First-principles data

ZrNiSn half-Heusler was studied in PBE0, where its ΔHf equals -0.81 eV per atom.